Simulation summary

silicon (100)-(2×1) with a single fluorine on each dimer atom, etch step (*Si)2(*SiF)SiF + HF(g) → (*Si)2SiF2 + *SiHF (HF breaking the Si-Si dimer bond), simulation cell with a 1.18 nm² cross-section parallel to the surface; ωB97M-V//r²SCAN+rVV10 (remark: not checked against measurements); binding energy of the reactant on the surface before reaction (negative if bound): -0.31 eV; reaction energy relative to the separated reactants: -1.73 eV